| Crystal | Case | Theory | Remark | Desorption energy of the gaseous product [eV] |
|---|---|---|---|---|
| α-cristobalite SiO2(101) with a surface fluorine density of 4.9 nm⁻² | etch step (*O)3SiF + HF(g) + H2O(g) → (*O)2SiF2 + *OH + H2O(g) (HF breaking the Si-O back bond, with H2O as the proton's relay), 1.63 nm² cell | HSE06-D3(BJ)//r²SCAN+rVV10 | not checked against measurements; a better way to the gas may need less | 0.59 |
| Si(100)-(2×1), with one Cl on each dimer atom | etch step (*Si)2(*SiCl)Si• + Br2(g) → (*Si)2(*SiCl)SiBr + Br(g) (the dangling bond taking Br from Br2), 1.18 nm² cell | rev-vdW-DF2//r²SCAN+rVV10 | not checked against measurements | 0.42 |